According to r²SCAN, Ru at the coincidence interface of Ir(111) with N-terminated TiN(111) (substituting for Ir 3.1 Å from the interface plane, one solute atom per 1.02 nm², matched at 16:13 surface cells, rotated by 13.9°, TiN strained by 0.8% and 0.8%) (remark: not checked against measurements; an idealized interface, with no sites tried inside the TiN) has a segregation energy ΔE_seg from a bulk Ir substitutional site (negative if bound) of 0.01 eV.